First-principles data

| Formula | Symmetry | Case | Theory | Remark | Surface energy per unit area [J/m²] |
|---|---|---|---|---|---|
| 2H delafossite CuInO2 (11-20) surface | - | 6.6 Å thick | LDA | - | 1.06 |
| Y2Ni2BiSb (11-20) surface | R3m | 9.1 Å thick | r²SCAN | doubtful: it includes the strain energy of another functional's geometry | 1.28 |
| AuCuSn2 | Imm2 | (010) surface, 10.7 Å film | GGA-PBE | - | 0.89 |
| delta′-NbN | P63/mmc | (10-10) surface, 7.6 Å film | GGA-PBE | doubtful: it includes the strain energy of another functional's geometry | 2.18 |
| Fe2PtPd | Pmmm | (110) surface, 8.7 Å film | vdW-DF | doubtful: it includes the strain energy of another functional's geometry | 1.62 |
| Ti2InN3 (10-10) surface | P-3m1 | 8.0 Å thick | GGA-PBEsol | - | 1.67 |
| rock-salt LaSe (1 1 0) surface | Fm-3m | 12.7 Å thick | GGA-PBE | doubtful: it includes the strain energy of another functional's geometry | 0.79 |
| InAlPSb (11-20) surface | R3m | 4.3 Å thick | revTPSS | doubtful: it includes the strain energy of another functional's geometry | 0.46 |